Calculated properties

When AgCu2SbS4 (space group I-42m) is calculated with r²SCAN, the percent change of axes for 1 percent of volume (a) is 0.33 and the percent change of axes for 1 percent of volume (c) is 0.34.
We ran r²SCAN+U on CaVF5 (space group C2/c) and found that its percent change of axes for 1 percent of volume (a) is 0.27, its percent change of axes for 1 percent of volume (b) is 0.36 and its percent change of axes for 1 percent of volume (c) is 0.35.
We ran r²SCAN+rVV10 on V₂WSe₄S₂ (space group P3m1) and found that its percent change of axes for 1 percent of volume (a) is 0.11 and its percent change of axes for 1 percent of volume (c) is 0.77.
When YIrSn (space group Pnma) is calculated with r²SCAN, the percent change of axes for 1 percent of volume (a) is 0.53, the percent change of axes for 1 percent of volume (b) is 0.27 and the percent change of axes for 1 percent of volume (c) is 0.20.
When SbF₅ (space group C2/c) is calculated with r²SCAN+rVV10, the percent change of axes for 1 percent of volume (a) is 0.33, the percent change of axes for 1 percent of volume (b) is 0.51 and the percent change of axes for 1 percent of volume (c) is 0.12.
When TaPd (space group P4/nmm) is calculated with r²SCAN, the percent change of axes for 1 percent of volume (a) is 0.30 and the percent change of axes for 1 percent of volume (c) is 0.40.
We ran r²SCAN on Fe₄Al (space group I4/m) and found that its percent change of axes for 1 percent of volume (a) is 0.33 and its percent change of axes for 1 percent of volume (c) is 0.35.
We ran r²SCAN on Ca2CuZn2P3 (space group P63/mmc) and found that its percent change of axes for 1 percent of volume (a) is 0.28 and its percent change of axes for 1 percent of volume (c) is 0.45.